Simulation summary

Ag2MgSiTe4 (space group No. 82) was studied in HSE06 hybrid DFT, where its calculated smallest direct gap equals 1.78 eV.
Within r2SCAN meta-GGA, Cs5Te3 (space group I4/m) is found to have a bulk modulus K of 13 GPa.
Within r2SCAN, of the electrons alone, at long wavelengths, InSbTe3 (space group R3m) is found to have a birefringence Δn of 0.686 and a RI of 4.884.
Within r2SCAN+rVV10, Sc5Sb4Te (space group No. 12) is found to have an E_form of -1.2 eV atom⁻¹.